Computed values

PBEsol on HSE06 geometries gives O_i in beta-silicon nitride (charge -1, spin 1/2, about Cs symmetry, nucleus: N with 3 Si at 1.73 to 1.74 Å, 2.94 Å from the atom with the most spin, mean of 2 alike) (remark: this charge is never the stable one) an isotropic ¹⁴N hfcc of -0.85 MHz, a nitrogen-14 anisotropic hyperfine parameter (A∥ − a)/2 of 0.18 MHz, a quadrupolar coupling constant C_Q for nitrogen-14 of -2.38 MHz and a Voronoi spin population of the atom of 0.001 electrons.

r2SCAN on HSE06 geometries predicts that Ga_N in gallium(III) nitride (GaN) (charge +2, spin 1, about C3v symmetry, nucleus: N with 4 Ga at 1.89 to 2.00 Å, 3.15 Å from the atom with the most spin, mean of 3 alike) (remark: in a test radical the isotropic part was over 25% off the all-electron value) has an isotropic ¹⁴N hfcc of 1.42 MHz and a nitrogen-14 anisotropic hyperfine parameter (A∥ − a)/2 of 0.31 MHz.

HSE06 predicts that the H_i–H_i center in h-boron nitride in P63/mmc (at the measured lattice, charge +1, spin 1/2, about Cs symmetry, nucleus: N with 3 B at 1.44 to 1.46 Å, 2.16 Å from the atom with the most spin, mean of 2 alike) (remark: this charge is never the stable one) has an isotropic ¹⁴N hfcc of 11.4 MHz, a nitrogen-14 anisotropic hyperfine parameter (A∥ − a)/2 of 8.12 MHz, a quadrupolar coupling constant C_Q for nitrogen-14 of 0.78 MHz, an asymmetry parameter η of 0.56, a Voronoi spin population of the atom of 0.147 electrons and a PAW-sphere s spin population of the atom of 0.006 electrons.

DD-PBE0 on HSE06 geometries predicts that V_Al in aluminum nitride (AlN) (charge -2, spin 1/2, about Cs symmetry, nucleus: N with 3 Al at 1.79 to 1.80 Å, 3.48 Å from the atom with the most spin, mean of 2 alike) has an isotropic ¹⁴N hfcc of 2.22 MHz, a nitrogen-14 anisotropic hyperfine parameter (A∥ − a)/2 of 1.68 MHz, a quadrupolar coupling constant C_Q for nitrogen-14 of -0.52 MHz and a Voronoi spin population of the atom of 0.031 electrons.

HSE06 gives the V_O–B_Si center in sinoite (disilicon dinitride oxide) (charge 0, spin 1/2, about C1 symmetry, nucleus: N with 3 Si at 1.72 to 1.74 Å, 1.74 Å from the atom with the most spin) an isotropic ¹⁴N hfcc of 27.1 MHz, a nitrogen-14 anisotropic hyperfine parameter (A∥ − a)/2 of 4.40 MHz, a quadrupolar coupling constant C_Q for nitrogen-14 of -2.04 MHz, an asymmetry parameter η of 0.14, a Voronoi spin population of the atom of 0.086 electrons and a PAW-sphere s spin population of the atom of 0.010 electrons.

HSE06 predicts that the N_O–N_O center in cubic indium(III) oxide (charge +3, spin 1/2, about C1 symmetry, nucleus: N with 1 N at 1.18 Å and 2 In at 2.40 to 2.45 Å, part of the defect and with the most spin) has an isotropic ¹⁴N hfcc of 8.04 MHz, a nitrogen-14 anisotropic hyperfine parameter (A∥ − a)/2 of 24.2 MHz, a quadrupolar coupling constant C_Q for nitrogen-14 of 5.11 MHz, an asymmetry parameter η of 0.03, a Voronoi spin population of the atom of 0.430 electrons and a PAW-sphere s spin population of the atom of 0.008 electrons.

r2SCAN on HSE06 geometries gives interstitial C next to interstitial N in 4H-SiC in P63mc (4H polytype, charge 0, spin 1/2, about C1 symmetry, nucleus: N with 1 C at 1.43 Å and 2 Si at 1.65 to 1.72 Å, part of the defect, 2.22 Å from the atom with the most spin) (remark: this charge is never the stable one; in a test radical the isotropic part was over 25% off the all-electron value) an isotropic ¹⁴N hfcc of 0.09 MHz and a nitrogen-14 anisotropic hyperfine parameter (A∥ − a)/2 of -0.30 MHz.

HSE06 predicts that the N_O–N_O center in m-hafnia (charge +2, spin 1, on the O site with 3 Hf at a mean 2.08 Å and the O site with 3 Hf at a mean 2.08 Å, about C1 symmetry, nucleus: N with 1 N at 1.27 Å and 3 Hf at 2.26 to 2.35 Å, part of the defect, 1.27 Å from the atom with the most spin) has an isotropic ¹⁴N hfcc of 9.98 MHz, a nitrogen-14 anisotropic hyperfine parameter (A∥ − a)/2 of -9.82 MHz, a quadrupolar coupling constant C_Q for nitrogen-14 of -1.68 MHz, an asymmetry parameter η of 0.11, a Voronoi spin population of the atom of 0.747 electrons and a PAW-sphere s spin population of the atom of 0.015 electrons.

PBEsol on HSE06 geometries gives the H_i–N_O center in rutile stannic oxide (charge +1, spin 1/2, about Cs symmetry, nucleus: N with 3 Sn at 2.10 to 2.13 Å, part of the defect and with the most spin) (remark: a lower, rearranged state exists) an isotropic ¹⁴N hfcc of 23.8 MHz, a nitrogen-14 anisotropic hyperfine parameter (A∥ − a)/2 of 37.6 MHz, a quadrupolar coupling constant C_Q for nitrogen-14 of 3.38 MHz and a Voronoi spin population of the atom of 0.849 electrons.

r2SCAN on HSE06 geometries predicts that the N_O–Cu_Zn center in zinc(II) oxide (ZnO) (charge +2, spin 1, about Cs symmetry, nucleus: N with 1 O at 1.36 Å, 1 Cu at 1.87 Å and 1 Zn at 2.13 Å, part of the defect and with the most spin) (remark: in a test radical the isotropic part was over 25% off the all-electron value) has an isotropic ¹⁴N hfcc of 45.7 MHz and a nitrogen-14 anisotropic hyperfine parameter (A∥ − a)/2 of 15.4 MHz.

r2SCAN on HSE06 geometries predicts that the H_i–N_O center in hafnon (hafnium orthosilicate) (charge +1, spin 1/2, about C1 symmetry, nucleus: N with 1 H at 1.03 Å, 1 Si at 1.75 Å and 2 Hf at 2.23 to 2.69 Å, part of the defect and with the most spin) (remark: this charge is never the stable one; in a test radical the isotropic part was over 25% off the all-electron value) has an isotropic ¹⁴N hfcc of 47.1 MHz and a nitrogen-14 anisotropic hyperfine parameter (A∥ − a)/2 of 37.0 MHz.